Computed values

## willemite-II Si3N4 (I-43d), neutral Si vacancy, 28-atom cell, Si-rich
DFT (PBEsol) results
E_f: 10.82 eV

## S8 Sn1 Ti3, two-dimensional crystal
r2SCAN meta-GGA results
ionization energy: 6.48 eV

## monoclinic NaNiO2, (100) face, 7.5 Å thick
vdW-DF-cx results
remark: doubtful
N(E) within ~0.2 eV of EF: 0.360 states/eV per atom
spin polarisation of the electronic states near the Fermi level: -51.24 %

## Hf1 N5 Ti4 (R-3m), P_{N} center (site 2 of 3), 1 in every 20 substituted
DFT (PBEsol) results
substitution energy E_sub: 3.71 eV

## SnCuO2 (P4mm), sheet, 4 layers
rVV10 results
remark: doubtful
cleaving energy: 0.47 J m⁻²

## C1 N2 V2 Zr1 (P3m1), (11-20) face, 9.1 Å thick
DFT (PBE) results
N(E) within ~0.2 eV of EF: 0.540 states/eV per atom

## Mg3 O4 Zn1 (P4/mmm), (110) face, 4.2 Å thick
r2SCAN+D4 results
calculated direct band gap: 3.432 eV

## C1 Ge1 Si2 (R3m), (11-20) face, 6.7 Å thick
DFT (PBEsol) results
surface energy per unit area: 0.74 J m⁻²

## Ag1 C2 Fe1 O6 (R-3), neutral V_{O} center, 30 atoms per supercell
r2SCAN meta-GGA results
remark: not the ground state
net spin magnetisation per cell: 13 Bohr magnetons
largest on-site spin moment: 3.581 Bohr magnetons

## Hf3 N4 Zr3 (Cm)
DFT (PBEsol) results
N(E) within ~0.4 eV of EF: 0.464 states/eV per atom

## Au5CuSn6 (P-3m1), (10-10) surface, 11.4 Å film
MACE-MPA-0 (machine-learned potential) results
surface energy per unit area: 0.50 J m⁻²

## HfNbSeSTe2, As substituting for Se in a sheet, 1 in 6
r2SCAN meta-GGA results
N(E) within ~0.4 eV of EF: 0.416 states/eV per atom

## ferruccite (NaBF4) (Cmcm), (001) face, 10.3 Å thick
r2SCAN meta-GGA results
ionization energy: 9.78 eV

## Ge2 O8 Si1 Sn1 (Cmm2), neutral V_{O} center (next to 2 Ge and 1 Sn), 24 atoms per supercell
DFT (PBE) results
calculated largest eigenvalue gap in the neighborhood of the Fermi level: 1.443 eV
calculated electronic gap between occupied and empty levels: 1.443 eV

## Al1 Cu3 (Pmmn)
DFT-LDA results
N(E) within ~0.2 eV of EF: 0.312 states/eV per atom

## LaScTe (P4/nmm), (100) surface, 8.9 Å film
r2SCAN meta-GGA results
N(E) within ~0.2 eV of EF: 0.915 states/eV per atom